compound & symmetry & case & method & result \\
\hline
Sn3P2Se6 & P-3 & on the lattice of Sn3As2Se6 & hybrid DFT (HSE06) & calculated energy band gap 0.4 eV \\
Cs2BaCdAs2 & I4mm & - & DFT-PBEsol & electron effective mass m* 0.15 m_0 \\